Calculated properties

formula	symmetry	system	method	remark	result
B-Nb2O5	C2/c	Rh substituting for Nb, 1 in 8	r2SCAN-L	-	net spin magnetization integrated over the cell 2 μ_B; highest spin magnetic moment among all atomic sites 0.864 μ_B
K3RbCu2Au2Cl4Br8	P-4m2, no. 115	-	MACE-MPA-0+D3(BJ) (machine-learned potential)	-	V/N 29 Å³/atom
Hf3N	P6322, no. 182	neutral Ne interstitial defect (Ne(i)), 24-atom supercell	v2-sregTM	doubtful: the average over energy may be far from the value at the Fermi level itself, and can even change the other way	density of states within about 0.4 eV of the Fermi energy 0.468 states/eV per atom
HfTi3O8	Immm	-	CAM-B3LYP	-	calculated max. energy gap near EF 6.696 eV; calculated ε(lowest unoccupied) − ε(highest occupied) 6.696 eV
Ir12Cu12Al23Ga	Cmm2	-	DFT (LDA)	-	density of states within about 0.4 eV of the Fermi energy 0.099 states/eV per atom
Ag2SiTe3	Cc, no. 9	(010) facet, 6.6 Å thick film	MS0	-	ionization potential 5.3 eV
Ga2BP3	Cm	-	DFT-r2SCAN	-	min. internuclear distance 1.998 Å
NiRu3Co4Si3Ge	Pm, no. 6	-	PET-OMat-S (machine-learned potential)	-	heat of formation -0.3 eV atom⁻¹